Calculated properties

formula & symmetry & case & functional & remark & result \\
\hline
cubic Y2O3 & Ia-3 & Ge on Y's site next to a vacancy of O, charge +3, on the Y site with 6 O at 2.25 to 2.33 Å, atom: Ge with 4 O at 1.79 to 1.84 Å, part of the defect & HSE06 ΔSCF on r2SCAN geometries & such values missed their lab check & Ge 2p core-level binding energy shift relative to substitutional Ge on the Y site in charge state +1 0.52 eV \\
one Cs atom on free-standing monolayer h-BN with a Stone-Wales defect & - & where it lands from below & r2SCAN+rVV10 & this method missed its lab check; the atom heals the defect & out-of-plane position relative to the sheet center plane -3.41 Å \\
bare MgO(100) & - & Si atom (bonded to 2 H and 2 I, and to O of the surface) of intact adsorbed SiH2I2, coverage 0.71 per nm² & r2SCAN ΔSCF on r2SCAN+rVV10 geometries & not checked against measurements & Si 2p3/2 core-level shift (CLS) referenced to Si with 2 H and 2 I neighbors in the free SiH$_2$I$_2$ molecule -1.97 eV; Si 2p3/2 core-level shift in the initial-state approximation, referenced to Si with 2 H and 2 I bonded neighbours in gaseous SiH$_2$I$_2$ -0.99 eV; Si 2p3/2 XPS shift, final-state part (ref. Si bonded to 2 H and 2 I in SiH$_2$I$_2$ gas) -0.98 eV \\
Ir(111), with a quarter layer of O in fcc hollows (2×2) & - & intact adsorbed SnCl4, coverage 0.98 per nm² & r2SCAN on r2SCAN+rVV10 geometries & at best metastable, as a reacted form is lower & WF after adsorption 6.32 eV \\
a bilayer of SnSSe (Se-Sn-S from the bottom) on SnS2 in AbC AbC stacking & - & sites lettered from the bottom, anions in capitals, strained to a common lattice & optB86b-vdW & not checked against measurements; sensitive to the choice of valence shells & van der Waals gap (distance between facing atomic planes) 2.973 Å \\
surface step CH$_2$CHCH$_2$* + O* → CH$_2$CHCH* + OH* on the (111) face of platinum & - & - & harmonic transition-state theory on rev-vdW-DF2 & this method missed its lab check on barriers & log10 of the forward reaction rate per site in s⁻¹ at unit coverages and 200 °C -1.1; log10 of the forward reaction rate per site in s⁻¹ at unit coverages and 300 °C 1.5; log10 of the forward reaction rate per site in s⁻¹ at unit coverages and 400 °C 3.4; log10 of the reverse rate constant in s⁻¹ at 300 °C, per site at unit coverages 2.6 \\
a-In–Ga–Zn–O with cation ratio In:Ga:Zn = 2:3:1 & - & O atom (bonded to 2 In and 1 Ga; 2.82 Å from the defect) at interstitial H (charge +1; as a hydroxyl; nearest metals Ga at 2.3 Å, In at 2.6 Å, In at 2.7 Å, In at 2.9 Å and In at 2.9 Å) & r2SCAN meta-GGA & not checked against measurements; a learned potential made the glass; without the cell's charged background, about 0.2 eV higher per unit of positive charge; with the core hole its sign may differ & initial-state O 1s core-level binding energy shift relative to the O average in the defect-free film 0.15 eV; O 1s binding energy shift without final-state effects, relative to the same atom in the absence of the defect 0.00 eV \\
fluorinated anatase TiO2(101), with 5.2 terminal F and 5.2 bridging F per nm² & - & etch step *TiF + *O + HF(g) + H2O(g) → *TiF-F + *O-H + H2O(g), where F is shared with Ti (HF splitting its H-F bond over TiF and O, with H2O as the proton's relay), at a site with one Ti that starts bonded to O at 1.86, O at 1.93, O at 1.93, O at 1.96, O at 2.00 and F at 1.98 Å, 1.16 nm² cell & rev-vdW-DF2//r2SCAN+rVV10 & not checked against measurements; the product is barely a minimum & adsorbed product complex energy with respect to the isolated reactants -0.11 eV; desorption energy E$_{des}$ of the volatile product 0.71 eV \\
single-layer MoS$_2$ with an amorphous HfO$_2$ overlayer & - & O vacancy (charge +2; 3.1 Å into the amorphous HfO2 from the interface; nearest its centre are Hf at 2.1 Å, Hf at 2.2 Å and O at 2.2 Å) in a stack & PBEsol on HSE06+D3(BJ) geometries & atoms' shifts narrowly missed their lab check; one small model of the interface & initial-state ΔBE(O 1s) due to the defect (single atom, higher ΔBE of 2 site types 3.3 Å from defect center) 0.42 eV; initial-state O 1s binding energy shift due to the defect, for a single atom 3.4 Å from the defect centre 0.42 eV; initial-state Hf 4f binding energy shift due to the defect, for a single atom 3.5 Å from the defect centre 0.38 eV; initial-state O 1s binding energy shift due to the defect, for a single atom 3.6 Å from the defect centre 0.24 eV \\
Mn-segregated Rh(111)/Ti(0001) coincidence interface & - & areal solute density 1/1.00 nm⁻², commensurate 16:13 surface cells, θ = 13.9°, ε(Ti) = 1.6%, 1.6% & r2SCAN meta-GGA & this method missed its lab check; an idealized interface, with no sites tried inside the Ti; the conductor would break within itself first & Rice-Wang ΔW$_{sep}$ per solute, solute retained on the cleaved Rh surface (< 0 embrittling) -0.26 eV; change in work of separation per unit area (solute on the Rh fracture surface) -0.04 J m⁻² \\
cleavage of the Si-O bond at Si(CH$_3$)$_2$-O by the HF$_2$⁻ anion in water, low-κ organosilicate ring model Si(CH$_3$)$_2$O(SiH$_2$O) & - & 3 additional explicit H₂O, etchant at 1 mol L⁻¹, associative reaction path & r2SCAN-D4/SMD//B3LYP-D4 & this method missed its lab check & Gibbs free energy of activation ΔG‡ at 25 °C for the greatest climb from the reactants or any previously reached minimum 30.0 kJ/mol; log10(k$_{Eyring}$/s⁻¹) per bond at 25 °C with 1 mol/L etchant 7.5 \\
fluorinated wurtzite ZnO(10-10), with 11.9 F per nm² & - & ligand transfer F* + B(NMe2)3 → NMe2* + BF(NMe2)2, which hands NMe2 to a top Zn atom (originally bonded to 4 F and 1 O), 1.34 nm² cell & r2SCAN+rVV10 & not checked against measurements; other bonds change too; the surface is metastable, as it has a lower form & final-state energy before desorption, relative to the separated reactants -1.13 eV \\
2H-aluminium nitride & - & $\mathrm{Ag_{Al}}$ center, total magnetic moment 3 μB for q = +1 and 2 μB for q = 0 & DD-r2SCAN & - & donor level (+/0) above E$_v$ 1.53 eV; donor level (+/0) below E$_c$ 5.12 eV \\
Cl-substituted a-HfO$_2$ that started with 6.7 OH per nm², with 1.7 Cl per nm² replacing OH & - & recoil ejection of HfCl from the surface, 13.71 eV recoil along the outward surface normal applied to HfCl as a unit, bridging ligands included, 6 Hf-O and 1 Cl-Hf surface bonds, Hf 3.57 Å beneath the topmost atom, 1.19 nm² supercell, T = 0 K, single MD trajectory, fragment taken as the kicked atoms with any ligands carried along, less any that detached & r2SCAN molecular dynamics & may be off, as the trajectory didn't conserve energy well; a learned potential made the glass & restoring force acting on the outgoing fragment, t = 190.18 fs 1.21 eV/Å; restoring force acting on the outgoing fragment, t = 238.18 fs 1.14 eV/Å; restoring force acting on the outgoing fragment, t = 293.65 fs 0.07 eV/Å; restoring force acting on the outgoing fragment, t = 350.63 fs -2.02 eV/Å; restoring force acting on the outgoing fragment, t = 409.58 fs -0.53 eV/Å \\
β-ZrF4(100) & - & reaction Zr* + 4 F* + 2 Htfac(g) → Zr vacancy + ZrF2(tfac)2(g) + 2 HF(g) (tfac = trifluoroacetylacetonate) at a top Zr atom (originally bonded to 6 F), 1.54 nm² cell & r2SCAN+rVV10 & this method missed its lab check on which materials etch & total reaction energy per atom removed 3.03 eV \\
O dangling bond (backed by one Ge) with F in place of the O near the interface of GeO2 on Ge(001) (model 2) & - & depth in a-GeO$_2$ = 4.3 Å, relative to interface 2 & HISS & one site in one model; not checked against measurements & ΔE of passivation with F$_2$ and O$_2$ molecular references at E$_F$ = E$_{midgap}$(Ge), negative = exothermic -2.48 eV \\
rock-salt GaN co-doped with 25 at.% Be and 25 at.% Zr (cation basis) & - & stress-free, Ga$_{24}$Be$_{12}$Zr$_{12}$N$_{48}$ SQS supercell, one configuration & DFT-LDA & not checked against measurements & a-axis lattice parameter 4.292 Å \\
amorphous HfF4 & - & ligand transfer F* + HCOOH → HCOO* + HF, which hands HCOO to a top Hf atom (originally bonded to 6 F), 1.39 nm² cell & r2SCAN+rVV10 & not checked against measurements; one site of one small amorphous model & initial-state adsorption energy E$_{ads}$ (negative values indicate binding) -1.65 eV; E$_{rxn}$, isolated reactants to isolated products -0.18 eV; final-state energy before desorption, relative to the separated reactants -0.55 eV; desorption energy of the product molecule 0.37 eV; overall reaction energy for the lowest-energy surface structure found, separated reactants to separated products -0.37 eV \\
hexagonal La2O3 & P-3m1 & Co on La's site, net spin 2 μB at charge -2 and 1 μB at charge -3 & r2SCAN + one-dimensional multiphonon theory with HSE06 coupling & it has rearranged away from the named sites; a real capture probably passes through an excited state; other routes probably dominate; such values missed their lab check badly, and real capture can be far faster & direct NMP electron capture cross section, 300 K, charge state -2 2.5e-22 cm² \\
low-density non-crystalline InGaZnO$_4$ (mass density 5.24 g/cm³) & - & O atom (bonded to 1 In and 2 Ga; 3.08 Å from the defect) at an O vacancy with one H 2.6 Å away (charge -1; as H on metal; the missing O was bonded to 2 In and 2 Zn; the metals nearest to the vacant site are In at 1.6 Å, In at 2.0 Å, Zn at 2.2 Å, Zn at 2.3 Å and Ga at 3.4 Å) & r2SCAN meta-GGA & such values missed their lab check; a learned potential made the glass; metals trap two of the electrons, and in HSE06 such forms are almost never as stable as charge +1 & nuclear quadrupole coupling constant C_Q of ¹⁷O 4.95 MHz; electric field gradient asymmetry parameter 0.35 \\
boron monoarsenide (BAs) & No. 216 & under uniaxial compression along [111], all other stress components relaxed & HSE06 on r2SCAN geometries & on a coarse k-mesh that may miss the band edges & band gap at the r2SCAN maximum stress 0.00 eV \\
zircon-type hafnium(IV) silicate & - & nearest-neighbor $\mathrm{Ti_{Hf}}$–$\mathrm{P_{Si}}$ pair, charge state 0, C_2v symmetry & r2SCAN meta-GGA & - & mean P–O distance (defect P to 4 O neighbours) 1.537 Å; total spin magnetic moment 1 μB \\
Si-site B complexed with H in the vicinity of the Si(001)–HfO$_2$ interface & - & d = 3.1 Å into Si, interface 1: upper Si(001)/HfO$_2$ & r2SCAN meta-GGA & one site in one model; one charge is only metastable; the passivant doesn't stay bonded at the defect; its depth differs with its charge; the same calculation in HSE06 missed its lab check & thermodynamic transition level ε(0/-1) relative to the Si valence band maximum 1.18 eV; thermodynamic transition level ε(0/-2) relative to the Si valence band maximum 1.24 eV \\
Ru substituting for Cu at the Σ5 (310)[001] symmetric tilt grain boundary in θ-CuAl2 & - & solute coverage of 1.1 nm⁻² & r2SCAN meta-GGA & not checked against measurements; may include another fault beside the boundary; the solute's site lies off the boundary plane & energy of segregation from the same kind of site in bulk CuAl$_2$ to the most stable site (negative if bound) -0.01 eV \\
Zn substituting for Hf near the a-HfO$_2$/a-InGa$_3$Zn$_2$O$_8$ interface & - & within a-InGa$_3$Zn$_2$O$_8$, 0.1 Å beyond interface 1, first shell of 6 O & HSE06 hybrid DFT & one site in one model; includes a wider rearrangement of the stack; not converged with the cell's size; its depth differs with its charge; this method missed its lab check & effective electron correlation energy, U_eff, of the defect in charge state -1 -0.22 eV \\
a-In–Ga–Zn–O with cation ratio In:Ga:Zn = 5:1:3 & - & Zn atom (neighbours O at 1.94, 1.96 and 1.97 Å; H at 1.64 Å; nearest metal Zn at 2.89 Å; 1.64 Å from the defect) at an O vacancy holding one H (charge -1; as H on metal; the missing O was bonded to 2 In and 2 Zn; nearest metals In at 1.6 Å, In at 2.0 Å, Zn at 2.1 Å, Zn at 3.2 Å and Zn at 3.5 Å) & LAK ΔSCF on r2SCAN geometries & not checked against measurements; a learned potential made the glass; metals trap two of the electrons, and in HSE06 such forms are almost never as stable as charge +1; without the cell's charged background, about 0.2 eV higher per unit of positive charge & E$_B$(Zn 2p) − ⟨E$_B$(Zn 2p, defect-free film)⟩ 0.05 eV \\
a-In–Ga–Zn–O with cation ratio In:Ga:Zn = 1:2:1 & - & O atom (bonded to 1 In, 1 Ga and 1 Zn; 3.13 Å from the defect) at an O vacancy holding two H (charge +2; as one H on metal and a hydroxyl; the missing O was bonded to 2 In, 1 Ga and 1 Zn; nearest metals Zn at 2.0 Å, In at 2.2 Å, In at 2.3 Å, Ga at 2.5 Å and In at 3.4 Å) & HSE06 on r2SCAN geometries & such values missed their lab check; a learned potential made the glass & nuclear quadrupole coupling constant C_Q of ¹⁷O 2.92 MHz \\
bare GaN(10-10) & - & surface Ga atom (bonded to H and 3 N; 0.2 Å above the adsorbate-free surface's top heavy atom) beside reacted SiH4 (split into SiH3 (on N) and H (on Ga)), coverage 1.01 per nm² & PBEsol ΔSCF on r2SCAN+rVV10 geometries & its lab check passed, but had no case like this; other products may be lower & E$_B$(Ga 2p3/2) − E$_B$(substrate Ga 2p3/2) 0.43 eV \\
an In dangling bond (backed by two P and one O) with added OH near the interface of HfO2 on In-terminated InP(001) & - & 1.0 Å into the InP from interface 2, the lower cation-terminated (001) face of InP against HfO2 & HISS & one site in one model; the carrier is trapped on other atoms nearby; the site was built around H, so may be tight; a lower structure may be missing; the passivant also bonds to other atoms; its depth differs with its charge; not checked against measurements & energy released on binding a free OH radical (positive if bound), charge 0 throughout 3.77 eV \\
gas-phase reaction BHBr$_2$ + BH$_3$ ⟶ 2 BH$_2$Br & - & - & r2SCAN-D4//ωB97X-D3(BJ) & not checked against measurements & Δ$_r$H(298 K) -11.9 kJ/mol \\
gaseous Mo(allyl)(CO)2 & - & name: (allyl)dicarbonylmolybdenum & binary-encounter-Bethe (BEB) theory on G0W0 levels//ωB97X-D3(BJ) & not checked against measurements; a ground state's spin is unsure & Maxwellian electron-impact ionization rate coefficient at T$_e$ = 2 eV 1.5e-15 m³/s; Maxwellian electron-impact ionization rate coefficient at T$_e$ = 3 eV 8.1e-15 m³/s; Maxwellian electron-impact ionization rate coefficient at T$_e$ = 5 eV 3.9e-14 m³/s; Maxwellian electron-impact ionization rate coefficient at T$_e$ = 10 eV 1.7e-13 m³/s \\
ZnSnO$_3$ (amorphous) & - & one H2 molecule, lowest-energy interstitial site of one cell, centre 2.29 Å from the nearest pristine host atom, shortest contact with the host H···O 2.16 Å & PBE0-D3(BJ) on r2SCAN+rVV10 geometries & not checked against measurements; a learned potential made the glass; for the intact gas, which may also react with the glass; a lower site may be missing & solution energy (relative to the free gas, negative if bound) 0.31 eV \\